[DD-RSH-CAM] 3C-SiC (space group F-43m), La on C's site (remark: this charge state isn't settled): d_min(La–Si), q = +2 = 2.54 Å, La displacement from the ideal lattice site, charge state +2 = 0.83 Å, d_min(La–C), q = +1 = 2.54 Å, La displacement from the ideal lattice site, charge state +1 = 0.82 Å, d_min(La–C), q = 0 = 2.53 Å, La displacement from the ideal lattice site, charge state 0 = 0.82 Å
[HSE06] tetragonal GeSi3 (space group P-4m2), La_{Ge} defect, an ordered alloy: d_min(La–Si), q = +1 = 2.85 Å, La displacement from the ideal lattice site, charge state +1 = 1.07 Å, d_min(La–Si), q = -1 = 2.82 Å, La displacement from the ideal lattice site, charge state -1 = 1.05 Å